First-principles data

[rigid-ion Morse (force field)] Ba3ZrTi2O9 [P-3m1]: average volume per atom = 13.4 A^3/atom
[GGA-PBE] CsTlClBr [P4mm, tetragonal], (110) surface, 3.4 Å film: average nearest-neighbor distance ⟨dNN⟩ = 3.127 Å, film thickness (nucleus to nucleus) = 0.000 Å, minimum interatomic distance = 2.790 Å
[r²SCAN] Pt₃Zn₃Al₂ intermetallic [Pm, monoclinic], Sn(Al) center (12-fold site), 1 in 8: cell length a = 5.351 Å, cell parameter along the b axis = 4.131 Å, c = 5.356 Å, average nearest-neighbor distance at the 12-coordinate dopant site = 2.848 Å, relative change in volume per atom = 2.125 %
[vdW-DF] vacancy-ordered double perovskite Rb2PdCl6 [Fm-3m], (111) surface, 22.7 Å film: EA = 5.33 eV
[PBE+D3(BJ)] niobium selenide (NbSe₂) [P6₃/mmc, hexagonal], 2D sheet, 3 layers: cleavage energy Ecl = 0.67 J/m²
[optB88-vdW] ZrTaN2 [P-3m1]: calculated VBM–CBM gap = 0.00 eV
[GGA-PBEsol] cementite-type Pd₃P, (010) surface, 11.1 Å film: DOS within ~0.2 eV of EF = 0.350 states/eV per atom
[HSE] scandium indium nitride (ScInN₂), (112̄0) surface slab, about 7 Å thick: calculated minimum vertical band gap = 2.504 eV
[GGA-PBE] rock salt NaI, (110) surface, 6.8 Å film: EA = 2.43 eV; vs measured: NaI (Fm-3m): electron affinity 1.5 eV
[GGA-PBE] NaBiSSe [Pmn2₁, orthorhombic], (100) surface, 4.2 Å film: surface energy per unit area = 0.20 J/m²
[GGA-PBEsol] Ti₃In intermetallic, (0001) surface slab, about 7 Å thick, with Hf for the outermost In: net magnetic moment μ = 0.41 Bohr magnetons per atom
[PBEsol0] orthorhombic perovskite SrZrO₃ [Pnma, orthorhombic]: calculated VBM–CBM gap = 5.95 eV